Calculations on an O atom (bonded to 2 Ga and 1 Zn; 3.00 Å from the defect) at an O vacancy with one H 2.1 Å away (charge -1; as H on metal; the missing O was bonded to 3 Ga; the metals nearest to the vacant site are Ga at 1.5 Å, Ga at 1.7 Å, Ga at 2.5 Å, Ga at 3.5 Å and Zn at 3.5 Å) in amorphous GaZnO_x (Ga/Zn = 5/1) with r2SCAN meta-GGA (remark: not checked against measurements; a learned potential made the glass; metals trap two of the electrons; without the cell's charged background, about 0.2 eV higher per unit of positive charge; with the core hole its sign may differ) yield an initial-state O 1s binding energy relative to the average for oxygen in the defect-free film of -0.36 eV and an initial-state O 1s core-level binding energy shift relative to the same atom in the defect-free structure of -0.42 eV.